Simulation summary

Within DFT-PBEsol, Ru₂W₃CN₄ (P3m1, #156) (remark: without LO-TO splitting) is found to have a highest optical phonon frequency at Γ of 725 cm^-1.
Zr₂PdBi₃ (P4̄m2, #115) was studied in PET-MAD-S 1.6 (machine-learned potential) (remark: without LO-TO splitting), where its highest optical phonon frequency at Γ equals 169 cm^-1.
Within DFT-r2SCAN, alpha-SrSiO3 (C2/c) (+2.4% biaxial strain in the (001) plane) (remark: without LO-TO splitting) is found to have a highest optical phonon frequency at Γ of 1139 cm^-1.
Within rev-vdW-DF2, ZnAl₂SnO₆ (P3̄m1, #164) (+2.4% biaxial strain parallel to (0001)) (remark: without LO-TO splitting) is found to have a highest optical phonon frequency at Γ of 831 cm^-1.